Zr₂Pd₉Cu (No. 123), Y-for-Zr substitution (Y_Zr), 1 in 4 by DFT (PBEsol) => substitutional energy 0.2 eV
pentavanadium octasulfide (V₅S₈) (No. 12), In-for-vanadium substitution (In_V) (site 3 of 3), 1 in 10 by MACE-MPA-0 (machine-learned potential) => substitutional energy 2.3 eV
VPdTe4, Cr substituting for V in a sheet, 1 in 6 by DFT (PBEsol) => substitutional energy 0.6 eV
Zr₆PdBi₂ (No. 157), Pb-for-Bi substitution (Pb_Bi), 1 in 6 by SevenNet-l3i5 (machine-learned potential) => substitutional energy 0.4 eV
K3HWOS4 (Pmn21), P substituting for S (site 2 of 3), 1 in 16 by HSE06 hybrid DFT => substitutional energy 2.8 eV
wolframite-type indium orthotantalate, Zn-for-In substitution (Zn_In), 1 in 4 by HSE06 hybrid DFT => substitutional energy 3.5 eV
ordered In₀.₈₇₅Ga₀.₁₂₅Te (No. 5), Cd-for-In substitution (Cd_In) (site 5 of 5), 1 in 14 by DFT (PBEsol) => substitutional energy 0.0 eV
Hf₂NbS₃Te₃ (No. 156), Bi-for-Nb substitution (Bi_Nb), 1 in 4 by rVV10 => substitutional energy 1.8 eV
Sr₂AgCu₃As₄ (No. 21), Li-for-Cu substitution (Li_Cu) (4-fold site), 1 in 9 by DFT-LDA (remark: doubtful: it includes the strain energy of another functional's geometry) => substitutional energy -1.4 eV
ZnAl₃ (No. 12), In-for-Zn substitution (In_Zn), 1 in 9 by DFT-LDA (remark: doubtful: it includes the strain energy of another functional's geometry) => substitutional energy 0.5 eV
CdZn₅Se₄Te₂ (No. 8), Au-for-Zn substitution (Au_Zn) (site 5 of 5), 1 in 15 by HSE06 hybrid DFT (remark: doubtful: it includes the strain energy of another functional's geometry) => substitutional energy 2.4 eV
Ga2AlAs3 (C2), Ge substituting for As (site 2 of 3), 1 in 24 by r2SCAN meta-GGA (remark: doubtful) => substitutional energy 1.6 eV
ScAg₂ZnF₇ (No. 44), Cu-for-Zn substitution (Cu_Zn), 1 in 4 by r2SCAN+D3(BJ) (remark: doubtful: it includes the strain energy of another functional's geometry) => substitutional energy 2.4 eV
CuAl3P2Se2 (P-4m2), S substituting for P, 1 in 8 by PET-OMat-S (machine-learned potential) => substitutional energy 0.2 eV
Bi₂Sn₃As₆ (No. 8), Al-for-Sn substitution (Al_Sn) (site 3 of 3), 1 in 9 by r2SCAN meta-GGA (remark: doubtful: this method may have relaxed the cell to another structure than the given one) => substitutional energy 0.0 eV
Sn2Si5C6Ge (R3m), B substituting for C (site 4 of 6), 1 in 18 by HSE06 hybrid DFT => substitutional energy -0.6 eV
ordered In₀.₅Ga₀.₅Se (No. 187), Br-for-Se substitution (Br_Se) (site 2 of 4), 1 in 24 by PET-OMat-S+D3(BJ) (machine-learned potential) => substitutional energy 0.2 eV
HfZr₄CN₄ (No. 107), Ti-for-Zr substitution (Ti_Zr) (site 3 of 4), 1 in 20 by MACE-MPA-0 (machine-learned potential) => substitutional energy 0.3 eV
Zr₃Co₄Ge₄ (No. 12), Zn-for-Co substitution (Zn_Co), 1 in 12 by DFT (PBEsol) (remark: doubtful: it relaxed to a cell whose proportions differ from the given one's by over 8%) => substitutional energy 0.5 eV
Ta₆VRu (No. 139), Fe-for-Ru substitution (Fe_Ru), 1 in 4 by r2SCAN meta-GGA => substitutional energy 1.6 eV
φ-AgIn₂ (No. 140), Au-for-In substitution (Au_In), 1 in 16 by r2SCAN+rVV10 => substitutional energy 0.1 eV
ordered YSc₁.₅In₀.₅N₃ (No. 47), Cd-for-In substitution (Cd_In), 1 in 4 by r2SCAN+D3(BJ)-ATM => substitutional energy 1.3 eV
CaMg2Ir (Cmcm), In substituting for Mg, 1 in 16 by DFT (PBEsol) => substitutional energy -0.3 eV
MoSi2-type Cr₂Al, Ni-for-Cr substitution (Ni_Cr), 1 in 18 by DFT (PBEsol) => substitutional energy -0.4 eV
potassium trichlorocadmate (KCdCl₃) (No. 74), O-for-Cl substitution (O_Cl) (4-fold site), 1 in 18 by r2SCAN meta-GGA => substitutional energy 2.1 eV
copper cadmium germanium selenide (Cu₂CdGeSe₄) (No. 7), Ag-for-Cd substitution (Ag_Cd), 1 in 4 by SOGGA (remark: doubtful: it includes the strain energy of another functional's geometry) => substitutional energy 0.9 eV
K3SeO4F (I4/mcm), H substituting for F, 1 in 4 by r2SCAN+D3(BJ) => substitutional energy 5.3 eV
rhombohedral tetraaluminium tricarbide (No. 166), Cr-for-Al substitution (Cr_Al) (4-fold site), 1 in 36 by TM (remark: doubtful: it includes the strain energy of another functional's geometry) => substitutional energy 2.3 eV
PtN₂O₂ (No. 166), Ni-for-Pt substitution (Ni_Pt), 1 in 7 by HSE06 hybrid DFT (remark: doubtful: it includes the strain energy of another functional's geometry) => substitutional energy -0.2 eV
MnFe8Pt3 (P2/m), Pb substituting for Pt (next to 11 Fe and 1 Mn), 1 in 6 by MS0 (remark: not the ground state; doubtful: it includes the strain energy of another functional's geometry) => substitutional energy 2.0 eV
Cu₂CoSiO₅ (No. 12), Cr-for-Co substitution (Cr_Co), 1 in 4 by DFT (PBEsol) => substitutional energy -2.2 eV
Zr₅ZnSb₃ (No. 193), Cd-for-Zn substitution (Cd_Zn), 1 in 4 by HSE06 hybrid DFT (remark: doubtful: it includes the strain energy of another functional's geometry) => substitutional energy 1.0 eV